Compound & System & Functional & Result \\
\hline
gaseous Ga(SiCl2CH3)(CH3)2 & - & ωB97X-D3(BJ) & net dipole moment 2.80 D \\
gaseous ZnCl2 & from the crystal with space group Pna21, 4 formula units per primitive cell & rev-vdW-DF2 & permanent electric dipole moment (μ) 0.00 D; harmonic wavenumber of the lowest-frequency vibrational mode 107 cm⁻¹ \\